DFT results

* MnCo3Pd (space group Imm2), -1.2% biaxial strain in the (010) plane: DFT-r2SCAN density of states within about 0.2 eV of the Fermi energy 0.771 states/eV per atom, degree of spin polarisation around EF -58.58 %, highest spin magnetic moment among all atomic sites 3.247 Bohr magnetons